| crystal | space group | system | functional | remark | result |
|---|---|---|---|---|---|
| P2O5-SiO2 glass with an atomic ratio Si:P of 8:1 (model composition Si32P4O74) | - | reaction Si-O + H2O → Si-OH + H-O of one molecule with one Si-O bond, one bond selected for low product energy, r = 1.65 Å, CN(attacked Si) = 4 O, CN(leaving O) = 1 P + 1 Si, angle at the leaving atom 130° | rev-vdW-DF2 on r2SCAN+rVV10 geometries | the same calculation in r2SCAN+rVV10 missed its lab check on reaction energies; the glass is a bond-switching model | reaction energy (from the free gas and the empty glass, negative if favourable) -0.67 eV |
| AuAl2 | Fm-3m | O trapped at a vacancy of Au, O next to 3 Al, including the vacancy's formation, O taken from O2 gas, removed Au referred to the pure element | r2SCAN | not checked against measurements | solution energy (without zero-point energy) -0.78 eV; solution energy (with zero-point energy) -0.76 eV |
| epitaxial Ta strained to the in-plane lattice of Ir(110) | - | 2 atomic layers | r2SCAN+rVV10 | - | work function 4.15 eV; shortest distance from the first layer to substrate Ir 2.74 Å; Bader charge per atom of the first layer 0.80 e; magnitude of the top layer's Hirshfeld spin moment per atom 0.40 μB; top layer's d-band centre relative to the Fermi level 0.98 eV |
| diamond cubic Si | - | bismuth at a substitutional site, charge state +1, free-carrier scattering neglected, defect concentration 1 × 10²⁰ cm⁻³ | HSE06 (partly with r2SCAN force constants) + T-matrix and Boltzmann transport | the same calculation in r2SCAN missed its lab check on dopants that give free carriers; from a small supercell, whose images affect the defect strongly | mean phonon-defect scattering rate from the mass change alone (1 THz) 1.5 ns⁻¹; mean phonon-defect scattering rate from the mass change alone (1.5 THz) 15 ns⁻¹; mean phonon-defect scattering rate from the mass change alone (2 THz) 210 ns⁻¹; mean phonon-defect scattering rate from the mass change alone (3 THz) 130 ns⁻¹; mean phonon-defect scattering rate from the mass change alone (4 THz) 75 ns⁻¹; mean phonon-defect scattering rate from the mass change alone (6 THz) 75 ns⁻¹ |
| amorphous SiO2 with 4.1 OH per nm² | - | reaction O-[C3H9Si]* + RuCpEt(CO)2 → O-Ru(C5H5)(CO)2* + [C3H9Si]Et (RuCpEt(CO)2 = dicarbonyl(cyclopentadienyl)(ethyl)ruthenium) at a full inhibitor layer of (dimethylamino)trimethylsilane (bound by SiMe3(NMe2) + H* → SiC3H9* + C2H7N; 2.8 per nm²), 1.45 nm² cell, gas at 10 Pa | transition-state theory on HSE06-D3(BJ)//r2SCAN+rVV10 | not checked against measurements; from a constrained structure, not a true saddle; one patch of a glass that a learned potential made; the final products' energy is unknown; the slab has a lower form; with estimated vibrations | log10 of the net rate per site in s⁻¹, ignoring competing reactions (150 °C) -42.5; log10 of the net rate per site in s⁻¹, ignoring competing reactions (250 °C) -34.6; log10 of the net rate per site in s⁻¹, ignoring competing reactions (350 °C) -29.2 |
| InGaZnO4 in the amorphous state | - | O atom (bonded to 1 Ga and 3 Zn; 2.67 Å from the defect) at an O vacancy holding one H (charge -1; as H on metal; the missing O was bonded to 1 In, 1 Ga and 1 Zn; nearest metals Ga at 1.8 Å, Zn at 2.1 Å, In at 2.6 Å, Zn at 2.7 Å and Zn at 3.3 Å) | HSE06 on r2SCAN geometries | such values missed their lab check; a learned potential made the glass; it may ionize in a larger cell; metals trap two of the electrons, and in HSE06 such forms are almost never as stable as charge +1; includes a lasting rearrangement of the glass; the sign means little, as η is near 1 | quadrupole coupling C_Q of ¹⁷O -2.41 MHz |
| Al_N in the TiN(001)/m-HfO2(010)/TiN(001) stack with 3.7 excess O per nm² | - | site 2.4 Å from the electrode's outer plane (interface 1), 5 Ti neighbours, 9.4×10¹³ /cm² | r2SCAN | one site in one model; the defect moves or rebonds away from this site | length of the Al atom's shortest bond, to O 1.84 Å; Bader charge of the Al atom 2.55 e |
| GeCl4 on bare TiO2 anatase (101) | - | not dissociated, surface concentration 0.86E14 cm-2 | ωB97M-V//r2SCAN+rVV10 | not checked against measurements; at best metastable, as a reacted form is lower in r2SCAN+rVV10 | adsorption energy (negative if bound) -0.76 eV |
| intermetallic IrIn2 | Fddd | crystal structure from r²SCAN, cell edges a, b, c in order of increasing length | LAK | - | product ρλ of resistivity and mean free path (constant mean free path, along a) 11.9 ×10⁻¹⁶ Ω m²; product ρλ of resistivity and mean free path (constant mean free path, along b) 16.5 ×10⁻¹⁶ Ω m²; product ρλ of resistivity and mean free path (constant mean free path, along c) 15.9 ×10⁻¹⁶ Ω m²; product ρλ of resistivity and mean free path (constant mean free path, from the conductivity's mean over directions) 14.5 ×10⁻¹⁶ Ω m² |
| an isolated pair of neutral Li and As atoms | - | lowest electronic state found, classical scattering by the repulsive part of the potential, by centre-of-mass energy | scalar-relativistic ωB97M-V | not checked against measurements | momentum-transfer cross section (at 100 eV) 1.69 Å²; momentum-transfer cross section (at 300 eV) 0.873 Å²; momentum-transfer cross section (at 1000 eV) 0.345 Å²; momentum-transfer cross section (at 3000 eV) 0.130 Å² |
| Bi substituting for Se in free-standing monolayer InSe | - | - | rev-vdW-DF2 | not checked against measurements | formation energy when neutral (from solid Bi and solid Se) 2.20 eV |
| ZrO2:Fe (Pca2₁, 12.5% cation-site substitution, 3.12% of O sites vacant for charge balance) | - | mechanically free, single Zr28Fe4O62 SQS, monodomain, long axis as 1, polarization as 3, sign of P taken from the fluorite reference | r2SCAN+rVV10 | not checked against measurements | elastic constant C44 67 GPa; elastic constant C55 56 GPa; elastic constant C66 81 GPa |